DFT results

| compound | symmetry | system | observed | functional | remark | result |
|---|---|---|---|---|---|---|
| InGaSb2 | #21 | - | - | SevenNet-0 (machine-learned potential) | - | volume 26.5 Å³/atom |
| ScInTe3 | #156 | - | - | r2SCAN+SOC | - | hole mass (harmonic mean over directions) 0.545 m_e |
| Li3BiS3 | #161 | - | - | HSE03 | - | calculated smallest direct gap 3.388 eV |
| WNiCuAl | #99 | - | - | LAK | doubtful: it includes the strain energy of another functional's geometry | formation energy -0.05 eV/atom |
| ZnSiN2 | #160 | -1% biaxial strain parallel to (0001) | - | CHGNet 0.3.0 (machine-learned potential) | - | energy relative to the unstrained cell 1.883 meV/atom; mean in-plane stress, positive in tension -2.978 GPa |
| Bi3TiAl2O9 | P4/mmm | - | - | PBEsol | - | volume 11.2 Å³/atom |
| MgGe2O5 | Cmcm | - | - | SevenNet-0 (machine-learned potential) | without LO-TO splitting | highest zone-center phonon frequency 822 cm-1 |
| GeSi3 | #6 | - | - | SevenNet-l3i5 (machine-learned potential) | - | lowest optical phonon at the zone centre (negative if imaginary) 86.41 cm⁻¹ |
| La2Se3 | R-3m | - | La2Se3 (I-43d): band gap 2.3 eV | PBE+D3(BJ) | - | calculated band gap 1.84 eV |
| Ge5HfN8 | Pm | - | - | PBE | - | lowest optical phonon at the zone centre (negative if imaginary) 69.96 cm⁻¹; mean electronic relative permittivity 5.631 |
| WZrN2 | #194 | fixed WMoN2 cell | - | PBE | - | mean distance to the nearest neighbour 2.164 Å; mean distance from the Zr site to its 6 nearest neighbours 2.247 Å |
| Al3As2Sb | #44 | +2% biaxial strain parallel to (001) | - | SevenNet-l3i5 (machine-learned potential) | - | volume 26.5 Å³/atom |
| SnGeSi4N8 | #6 | +2.4% equibiaxial strain in (001), other strain components zero | - | PET-OMAD-S (machine-learned potential) | - | energy relative to the unstrained cell 16.18 meV/atom; mean in-plane stress, positive in tension 9.044 GPa |
| TaC | #160 | - | TaC (Fm-3m): formation enthalpy -146.5 kJ/mol, or -0.7592 eV/atom (298 K) | r2SCAN | - | formation energy -0.22 eV/atom |
| RuRhAl2 | #123 | uniaxial ε_[110] = +2%, ε⊥ = 0 | - | MACE-MPA-0 (machine-learned potential) | - | lowest optical phonon at the zone centre (negative if imaginary) 123.8 cm⁻¹ |
| RuCo3Si4 | #146 | +2% biaxial strain parallel to (0001) | - | PBE | - | volume 11.9 Å³/atom |